1. LaBS3 (P21/m): DFT-r2SCAN mean Bader charge on lanthanum atoms 1.99 e, mean Bader charge on boron atoms 1.77 e, mean Bader charge on sulfur atoms -1.25 e